{"formula": "clean rutile TiO₂ (110) surface", "case": "ordered monolayer of the thiol C2H6S (R-SH → RS* + H*, R = ethyl, H* on a surface anion), 5.23 molecules per nm², 2 per cell", "xc": "optB88-vdW on rev-vdW-DF2 geometries", "remark": "not checked against measurements; sensitive to the slab's thickness; not every molecule is bonded to the surface; protons moved, so the layer isn't quite the equation's product", "grafting energy per molecule from the vapour onto the ungrafted surface (favourable when negative) [eV]": -0.89}
{"formula": "zinc-blende GaAs", "sg": "F-43m", "case": "Ga on As's site next to N on As's site, charge +1, spin 1/2, about C1 symmetry, nucleus: As with 4 Ga at 2.44 to 2.54 Å, 3.83 Å from the atom with the most spin", "xc": "r2SCAN on HSE06 geometries", "⁷⁵As NQCC [MHz]": 25.6, "net spin within the atom's Voronoi cell [electrons]": 0.054}
{"formula": "surface reaction Si₃H₈* → SiH₃SiH₂SiH₂* + H* on silicon-terminated NiSi₂(111) precovered with 7.8 CO/nm²", "case": "1.15 nm² cell", "xc": "harmonic transition-state theory on optB88-vdW//rev-vdW-DF2", "remark": "the same calculation in rev-vdW-DF2 missed its lab check on clean surfaces' barriers; the surface itself rearranges; the layer rearranges into a lower form than its reference; an adsorbed state may be short-lived; the layer has a lower arrangement that the search missed; counts from the reactant's rearranged layer; the top may be too high, as its layer is in a higher form than the reactant's; the layer is metastable", "decadic logarithm of the forward rate coefficient in s⁻¹ at 200 °C": 4.1, "decadic logarithm of the forward rate coefficient in s⁻¹ at 300 °C": 5.3, "decadic logarithm of the forward rate coefficient in s⁻¹ at 400 °C": 6.2}
{"formula": "In-Ga-Zn oxide (amorphous, 1:1:2 metal atomic ratio)", "case": "In atom (with a share of the trapped electrons; neighbours O at 2.13, 2.18, 2.24 and 2.39 Å; nearest metal Ga at 2.73 Å; 1.68 Å from the defect) at an O vacancy (charge 0; the missing O was bonded to 2 In and 1 Ga; nearest metals Ga at 1.5 Å, In at 1.7 Å, In at 2.2 Å, Ga at 3.3 Å and Ga at 3.5 Å)", "xc": "DFT-r2SCAN", "remark": "a learned potential made the glass", "change in atomic-sphere s occupancy Δns (same atom, with the defect minus without)": 0.12}